PBEsol gives an As-for-P substitution (As(P)) in Zr5Sn3P [P6_3/mcm, #193] (on 1 of 4 sublattice sites) a substitutional energy of 0.69 eV.
HSE06 predicts that a Fe-for-Mo substitution (Fe(Mo)) (next to 6 Al and 8 Mo) in Mo4Al3 [I4/mmm, #139] (on 1 of 20 sublattice sites) has a substitutional energy of 2.00 eV.
HSE06 gives a Zr-for-Ta substitution (Zr(Ta)) in TaRuPd2 [P4/mmm, #123] (on 1 of 8 sublattice sites) (remark: doubtful: it includes the strain energy of another functional's geometry) a substitutional energy of -0.80 eV.
PBEsol predicts that a Pd-for-Ni substitution (Pd(Ni)) in Fe2Ir9Ni [P4/mmm, #123] (on 1 of 4 sublattice sites) (remark: doubtful) has a substitutional energy of 0.03 eV.